First-principles data

Formula & System & Theory & Remark & Result \\
\hline
wz-CoO(0001) with 5.7 bridging OH nm⁻², as a model of the native oxide on cobalt & tetrakis(dimethylamido)hafnium adsorbed on a full inhibitor layer of acetylacetone (enol) (bound by Hacac + OH* → C5H7O2* + H2O; 2.8 per nm²), less one molecule per cell,, supercell area of 1.40 nm² & r2SCAN+rVV10 & it binds more strongly between the inhibitors & net Bader charge of the adsorbed molecule 0.01 e \\
bare Ir(111) & C atom (in C9H17N2Zr; bonded to H, 2 C and Zr; one of 5 alike) of reacted ZrCp(NMe2)3 (split into C9H17N2Zr (on Ir) and C2H6N (on Ir)), coverage 0.98 per nm² & r2SCAN ΔSCF on r2SCAN+rVV10 geometries & not checked against measurements; other products may be lower & initial-state part of the C 1s shift (relative to C bonded to H, 2 C and Zr in gaseous ZrCp(NMe2)3, after adding the adsorbate-free surface's work function) 2.07 eV \\